First-principles data

[r²SCAN] Al3P2Sb in P3m1 (remark: doubtful: it includes the strain energy of another functional's geometry): formation energy = -0.50 eV/atom